First-principles data

transition-state theory on rev-vdW-DF2//r2SCAN+rVV10 predicts that the reaction C2H3O2* + H* → AcOH at a full inhibitor layer of acetic acid (bound by AcOH + OH* → C2H3O2* + H2O; 5.4 per nm²) on amorphous Al2O3 with 7.2 OH per nm² (1.11 nm² cell) (remark: r2SCAN+rVV10 missed its lab check on layers' densities and losses; an unconfirmed saddle; one patch of a glass that a learned potential made; other bonds change too; the loss may only thin the layer; the slab has a lower form; with estimated vibrations) has a log10 of the site-normalised net rate (s⁻¹) at 150 °C, parallel reactions not considered of -6.4, a log10 of the site-normalised net rate (s⁻¹) at 250 °C, parallel reactions not considered of -2.6, a log10 of the site-normalised net rate (s⁻¹) at 350 °C, parallel reactions not considered of 0.0 and a log10 of the site-normalised net rate (s⁻¹) at 450 °C, parallel reactions not considered of 1.9.

transition-state theory on optB88-vdW//r2SCAN+rVV10 predicts that the reaction O-H* + HfCl4 → O-HfCl3* + HCl at a full inhibitor layer of (dimethylamino)trimethylsilane (bound by SiMe3(NMe2) + H* → SiC3H9* + C2H7N; 2.8 per nm²) on Cu native-oxide surrogate, Cu₂O(100) with 5.6 bridging OH per square nanometer (cell footprint 1.43 nm², gas pressure set to 10 Pa) (remark: not checked against measurements; from a constrained structure, not a true saddle; the products lie above the transition state; the separated products may be too high; with estimated vibrations) has a log10 of the site-normalised net rate (s⁻¹) at 150 °C, parallel reactions not considered of -16.7, a log10 of the site-normalised net rate (s⁻¹) at 250 °C, parallel reactions not considered of -13.1 and a log10 of the site-normalised net rate (s⁻¹) at 350 °C, parallel reactions not considered of -10.7.

transition-state theory on rev-vdW-DF2//r2SCAN+rVV10 gives the reaction Mo(NtBu)2(NMe2)2 → Mo(NtBu)2(NMe2)* + NMe2* (Mo(NtBu)2(NMe2)2 = bis(tert-butylimido)bis(dimethylamido)molybdenum) at a full inhibitor layer of aniline (bound by aniline → C6H6N* + ½ H2; 4.5 per nm²) on clean TiN (100) facet (cell footprint 1.78 nm², gas pressure set to 10 Pa) (remark: not checked against measurements; from a constrained structure, not a true saddle; its electronic state is in doubt; the final products' energy is unknown; with estimated vibrations) a log10 of the site-normalised net rate (s⁻¹) at 150 °C, parallel reactions not considered of -68.9, a log10 of the site-normalised net rate (s⁻¹) at 250 °C, parallel reactions not considered of -57.1 and a log10 of the site-normalised net rate (s⁻¹) at 350 °C, parallel reactions not considered of -49.1.

transition-state theory on optB88-vdW//r2SCAN+rVV10 gives the reaction MoO2Cl2 → MoO2Cl* + Cl* at a full inhibitor layer of benzotriazole (bound by benzotriazole → C6H5N3*; 2.0 per nm²), less one molecule per cell, on clean (110) surface of molybdenum (cell footprint 1.54 nm², gas pressure set to 10 Pa) (remark: not checked against measurements; an upper limit; with estimated vibrations) a log10 of the site-normalised net rate (s⁻¹) at 250 °C, parallel reactions not considered of 4.2, a log10 of the site-normalised net rate (s⁻¹) at 400 °C, parallel reactions not considered of 4.2 and a log10 of the site-normalised net rate (s⁻¹) at 550 °C, parallel reactions not considered of 4.1.